Simulation summary

With GGA-PBEsol, we obtain for a SrTiO3–CaHfO3 perovskite superlattice with (111) orientation (2 and 2 cation planes in turn, stress-free, space group R3, pseudocubic axes a ≤ b ≤ c, single domain at 0 K and fixed strain) (remark: the same calculation in r2SCAN+rVV10 missed its lab check; the cell is polar, so this may be a frozen ferroelectric's response; omits the quantum motion that keeps real SrTiO3 non-polar) a dielectric constant perpendicular to the layers from a finite difference between ±1 MV/cm of 36.8, a polarization induced by 1 MV/cm (normal to the layers, in the stiffer sense) of 3.03 μC/cm², an energy density stored at 1 MV/cm (normal to the layers, in the stiffer sense) of 1.48 J/cm³, a polarization induced by 1 MV/cm (normal to the layers, in the softer sense) of 3.31 μC/cm² and an energy density stored at 1 MV/cm (normal to the layers, in the softer sense) of 1.67 J/cm³.
With ωB97M(2) with measured sublimation enthalpies and rev-vdW-DF2's formation energy of the solid, we obtain for the reaction 3/2 [NiCl2]2(g) + SiCl4(g) + 5 H2(g) → Ni3Si(s) + 10 HCl(g) (remark: the same calculation in ωB97M-V missed its lab check) an enthalpy change of the reaction at 298 K of 0.02 eV.